Computed values

- yttrium aluminum silicide YAlSi (space group Cmcm), neutral silicon vacancy, supercell of 36 atoms: DFT-PBE density of electronic states g(E) within roughly 0.4 eV on either side of the Fermi level 0.337 states/eV per atom
- ordered CdTe0.25Se0.75 (space group P-43m): DFT-PBE mass density 5.383 g/cc, mean nearest-neighbour (NN) spacing 2.718 angstrom, unit cell dimension a 6.309 angstrom, mean bond length at the Se site for 4-fold coordination 2.702 angstrom, mean bond length at the Te site for 4-fold coordination 2.825 angstrom
- ordered Hf0.5Ti0.5Te0.5Se1.5, 2D form: SevenNet-0 (machine-learned potential) mixing enthalpy ΔH_mix with respect to HfTiSe4 and HfTiTe4 in the same 2D structure -9.202 meV/atom
- lanthanum oxide LaO (space group Fm-3m): DFT (LDA) density of electronic states g(E) within roughly 0.2 eV on either side of the Fermi level 0.497 states/eV per atom, mean carrier speed at the Fermi energy 7.039 10⁵ m/s